Computed values

| crystal | symmetry | case | method | distance from the Ru atom to its nearest neighbour, Sb (charge +1) [Å] | displacement of the Ru atom from the lattice site (charge +1) [Å] | distance from the Ru atom to its nearest neighbour, Sb (charge 0) [Å] | displacement of the Ru atom from the lattice site (charge 0) [Å] |
|---|---|---|---|---|---|---|---|
| GaAlSb2 | P-4m2 | Ru on Ga's site, an ordered alloy | r2SCAN+rVV10 | 2.55 | 0.08 | 2.56 | 0.07 |